Computed values

| Crystal | Space group | Case | Functional | Remark | Result |
|---|---|---|---|---|---|
| InGaZnO$_{4}$ (indium gallium zinc oxide) | P2/m, #10 | point defect Ga$_\text{In}$, ordered cation distribution, stable (not metastable) configuration for each charge state | HSE | not checked against measurements | lowest principal elastic dipole moment at charge 0 (positive sign: defect expands the lattice) -11.2 eV; intermediate eigenvalue of the elastic dipole tensor in charge state 0 (positive for lattice expansion) -10.4 eV; largest principal value of the elastic dipole tensor in charge state 0 (positive for lattice expansion) -4.1 eV |
| rutile tin(IV) oxide | P4$_{2}$/mnm, #136 | point defect W$_\text{Sn}$, minimum-energy configuration at every charge state | HSE | the supercell may bias an open shell's anisotropy; not checked against measurements | lowest eigenvalue of the elastic dipole tensor in charge state +1, with the Fermi level at the VBM (positive for lattice expansion) -6.5 eV; middle of the three eigenvalues of the elastic dipole P, charge state q = +1, Fermi level pinned at the VBM, P > 0 for expansion -4.5 eV; largest principal value of the elastic dipole tensor in charge state +1 with the Fermi level at the VBM (positive for lattice expansion) -2.4 eV |
| zinc-blende gallium monoarsenide | - | point defect N$_\text{i}$, in the lowest-energy configuration along its migration path | GGA-PBEsol | the same calculation in r2SCAN missed its lab check | lowest principal elastic dipole moment at charge 0 (positive sign: defect expands the lattice) -2.9 eV; intermediate eigenvalue of the elastic dipole tensor in charge state 0 (positive for lattice expansion) 6.1 eV; largest principal value of the elastic dipole tensor in charge state 0 (positive for lattice expansion) 10.7 eV |
| 4H-SiC | P63mc | Rh on Si's site, in its lowest form at each charge | r²SCAN | not checked against measurements | lowest eigenvalue of the elastic dipole tensor in charge state +1, with the Fermi level at the VBM (positive for lattice expansion) 3.7 eV; middle of the three eigenvalues of the elastic dipole P, charge state q = +1, Fermi level pinned at the VBM, P > 0 for expansion 7.6 eV; largest principal value of the elastic dipole tensor in charge state +1 with the Fermi level at the VBM (positive for lattice expansion) 7.6 eV |
| rutile germanium(IV) oxide | P4$_{2}$/mnm, #136 | (V$_\text{Ge}$ + V$_\text{O}$) complex, minimum-energy configuration at every charge state | DD-r2SCAN | the supercell may bias an open shell's anisotropy; not checked against measurements | lowest eigenvalue of the elastic dipole tensor in charge state -1, with the Fermi level at the VBM (positive for lattice expansion) -1.6 eV; middle of the three eigenvalues of the elastic dipole P, charge state q = -1, Fermi level pinned at the VBM, P > 0 for expansion 4.0 eV; largest principal value of the elastic dipole tensor in charge state -1 with the Fermi level at the VBM (positive for lattice expansion) 19.5 eV |
| α-quartz silicon(IV) oxide | P3$_{2}$21, #154 | (C$_\text{O}$ + H$_\text{i}$) complex, minimum-energy configuration at every charge state | r²SCAN | the supercell may bias an open shell's anisotropy; not checked against measurements | lowest principal elastic dipole moment at charge 0 (positive sign: defect expands the lattice) 0.3 eV; intermediate eigenvalue of the elastic dipole tensor in charge state 0 (positive for lattice expansion) 0.9 eV; largest principal value of the elastic dipole tensor in charge state 0 (positive for lattice expansion) 6.3 eV |
| zinc-blende indium monophosphide | - | point defect O$_\text{i}$, minimum-energy configuration at every charge state | r²SCAN | - | lowest principal elastic dipole moment at charge 0 (positive sign: defect expands the lattice) 2.9 eV; intermediate eigenvalue of the elastic dipole tensor in charge state 0 (positive for lattice expansion) 3.1 eV; largest principal value of the elastic dipole tensor in charge state 0 (positive for lattice expansion) 11.7 eV |
| rock-salt magnesium monoxide | - | (V$_\text{Mg}$ + H$_\text{i}$) complex, minimum-energy configuration at every charge state | HSEsol | not checked against measurements | lowest eigenvalue of the elastic dipole tensor in charge state -1, with the Fermi level at the VBM (positive for lattice expansion) 0.0 eV; middle of the three eigenvalues of the elastic dipole P, charge state q = -1, Fermi level pinned at the VBM, P > 0 for expansion 3.6 eV; largest principal value of the elastic dipole tensor in charge state -1 with the Fermi level at the VBM (positive for lattice expansion) 3.6 eV |
| germanium-I | - | (As$_\text{Ge}$ + P$_\text{Ge}$) complex, minimum-energy configuration at every charge state | r²SCAN | the pair may not be bound | lowest eigenvalue of the elastic dipole tensor in charge state +2, with the Fermi level at the VBM (positive for lattice expansion) 0.7 eV; middle of the three eigenvalues of the elastic dipole P, charge state q = +2, Fermi level pinned at the VBM, P > 0 for expansion 0.7 eV; largest principal value of the elastic dipole tensor in charge state +2 with the Fermi level at the VBM (positive for lattice expansion) 1.0 eV |
| β-trisilicon tetranitride | P6$_{3}$/m, #176 | (C$_\text{N}$ + P$_\text{Si}$) complex, minimum-energy configuration at every charge state | r²SCAN | the supercell may bias an open shell's anisotropy; not checked against measurements | lowest eigenvalue of the elastic dipole tensor in charge state +1, with the Fermi level at the VBM (positive for lattice expansion) -6.0 eV; middle of the three eigenvalues of the elastic dipole P, charge state q = +1, Fermi level pinned at the VBM, P > 0 for expansion 3.7 eV; largest principal value of the elastic dipole tensor in charge state +1 with the Fermi level at the VBM (positive for lattice expansion) 5.8 eV |
| wurtzite GaN | P63mc | interstitial W, in the lowest form on its migration path | GGA-PBEsol | a rival form or path lies close; the supercell may bias an open shell's anisotropy; not checked against measurements | lowest eigenvalue of the elastic dipole tensor in charge state +2, with the Fermi level at the VBM (positive for lattice expansion) 21.2 eV; middle of the three eigenvalues of the elastic dipole P, charge state q = +2, Fermi level pinned at the VBM, P > 0 for expansion 25.4 eV; largest principal value of the elastic dipole tensor in charge state +2 with the Fermi level at the VBM (positive for lattice expansion) 35.8 eV |
| zinc-blende SiGe | F-43m | interstitial Si, an ordered alloy, in its lowest form at each charge | DD-r2SCAN | not checked against measurements | lowest principal elastic dipole moment at charge 0 (positive sign: defect expands the lattice) 3.5 eV; intermediate eigenvalue of the elastic dipole tensor in charge state 0 (positive for lattice expansion) 6.5 eV; largest principal value of the elastic dipole tensor in charge state 0 (positive for lattice expansion) 14.7 eV |
| alpha-wolfram | - | (Al$_\text{W}$ + V$_\text{W}$) complex, in the lowest-energy configuration along its migration path | RPBE | the same calculation in PBEsol missed its lab check | lowest eigenvalue of the elastic dipole tensor (positive for lattice expansion) -14.3 eV; intermediate eigenvalue of the elastic dipole tensor (positive for lattice expansion) -10.4 eV; largest principal value of the elastic dipole tensor (positive for lattice expansion) -10.4 eV |
| CuAu-type InGaAs$_{2}$ | - | (V$_\text{As}$ + V$_\text{In}$) complex, atomically ordered alloy, global-minimum geometry for each charge state q | r²SCAN | not checked against measurements | lowest principal elastic dipole moment at charge 0 (positive sign: defect expands the lattice) -7.1 eV; intermediate eigenvalue of the elastic dipole tensor in charge state 0 (positive for lattice expansion) -2.0 eV; largest principal value of the elastic dipole tensor in charge state 0 (positive for lattice expansion) 0.8 eV |
| cubic yttrium sesquioxide | Ia$\bar{3}$, #206 | point defect Ge$_\text{i}$, in the lowest-energy configuration along its migration path | GGA-PBEsol | not checked against measurements | lowest eigenvalue of the elastic dipole tensor in charge state +4, with the Fermi level at the VBM (positive for lattice expansion) 19.0 eV; middle of the three eigenvalues of the elastic dipole P, charge state q = +4, Fermi level pinned at the VBM, P > 0 for expansion 20.7 eV; largest principal value of the elastic dipole tensor in charge state +4 with the Fermi level at the VBM (positive for lattice expansion) 23.3 eV |
| bcc columbium | - | (Re$_\text{Nb}$ + V$_\text{Nb}$) complex, in the lowest-energy configuration along its migration path | RPBE | the same calculation in PBEsol missed its lab check | lowest eigenvalue of the elastic dipole tensor (positive for lattice expansion) -12.3 eV; intermediate eigenvalue of the elastic dipole tensor (positive for lattice expansion) -12.3 eV; largest principal value of the elastic dipole tensor (positive for lattice expansion) -12.0 eV |